Simulation summary

PBEsol predicts that the (11$\bar{2}$0) surface plane of trigonal CsSrSbBr$_{6}$ in P312, No. 149 (t$_{film}$ = 15.2 Å) (remark: doubtful: the cells may differ in a second way, such as a distortion that only some of them made, so their differences needn't come from the stated change) has a calculated band gap of 2.63 eV. LDA predicts that the (11-20) surface of Pb3Sn2Se4Te in R3m (6.5 Å film) has a calculated band gap of 0.55 eV. HSE06 gives CdO in Fm-3m (remark: doubtful) a calculated band gap of 0.89 eV. As measured, CdO (Fm-3m) has an optical gap of 2.3 eV. PBEsol gives orthorhombic VRh$_{5}$ in Amm2, No. 38 a calculated band gap of 0.00 eV. HSE06 gives the (001) surface of VNbO4 in P2/c (10.0 Å film) a calculated band gap of 2.56 eV. r2SCAN gives monoclinic Li$_{4}$CaBi$_{2}$ in C2/m, No. 12 a calculated band gap of 0.94 eV. HISS gives the (100) surface plane of monoclinic Mn$_{3}$Fe$_{4}$ in C2/m, No. 12 (t$_{film}$ = 8.0 Å) a calculated band gap of 0.00 eV. PBEsol gives the (001) surface plane of cubic Ti$_{3}$Ga$_{2}$N in P4$_{1}$32, No. 213 (t$_{film}$ = 8.5 Å) a calculated band gap of 0.00 eV. HSE06 gives the (100) surface plane of tetragonal ZrInTe in I4/mmm, No. 139 (t$_{film}$ = 6.0 Å) a calculated band gap of 0.00 eV. r2SCAN+rVV10 gives orthorhombic ZrCoGe in Cmc2$_{1}$, No. 36 a calculated band gap of 0.00 eV. HSE12 predicts that monoclinic HfZr$_{2}$MoC$_{4}$ in C2/m, No. 12 has a calculated band gap of 0.00 eV. HSE06 gives AlN in P42/mnm a calculated band gap of 5.24 eV. In experiments on AlN (P63mc), the band gap is 6.3 eV (direct). HSE06 gives triclinic AgAu$_{3}$Hg$_{4}$SeS$_{3}$ in P1, No. 1 a calculated band gap of 1.11 eV. HISS gives the (110) surface plane of tetragonal Mo$_{2}$IrCo in P4/mmm, No. 123 (t$_{film}$ = 7.6 Å) a calculated band gap of 0.00 eV. HSE06 predicts that rhombohedral Pd$_{2}$AgSn$_{4}$ in R$\bar{3}$m, No. 166 has a calculated band gap of 0.00 eV. HSE06 gives the (010) surface plane of monoclinic CaAgGe$_{2}$ in P2$_{1}$/m, No. 11 (t$_{film}$ = 6.4 Å) a calculated band gap of 0.00 eV. HSE06 gives orthorhombic Cd$_{5}$Se$_{2}$Te$_{3}$ in Imm2, No. 44 a calculated band gap of 1.30 eV. When CdSe0.4Te0.6 (alloy) is measured, the band gap is 1.32 eV (minimum of gap versus composition). TM predicts that the (110) surface plane of tetragonal Fe$_{4}$Co$_{3}$Pd in I4$_{1}$/amd, No. 141 (t$_{film}$ = 10.2 Å) has a calculated band gap of 0.00 eV. mTASK gives cubic Rb$_{2}$ReBr$_{6}$ in Fm$\bar{3}$m, No. 225 (remark: not the ground state) a calculated band gap of 2.62 eV. r2SCAN predicts that the (11$\bar{2}$0) surface plane of trigonal RhNi$_{2}$Te$_{6}$ in P$\bar{3}$1m, No. 162 (t$_{film}$ = 10.1 Å) has a calculated band gap of 0.00 eV. LDA predicts that the (101) surface of VMo4Si3 in I4/mcm (10.7 Å film) has a calculated band gap of 0.00 eV. HSE06+D3 predicts that trigonal AlInSi$_{2}$S$_{6}$ in P312, No. 149 has a calculated band gap of 2.74 eV. HSE06 predicts that a (110)-cut slab of Hf$_{2}$Au$_{3}$ (thickness ~7 Å, Cu replacing the outermost Au atoms) has a calculated band gap of 0.00 eV. HSE06 gives Co3Rh2NiAl6 in Immm a calculated band gap of 0.00 eV.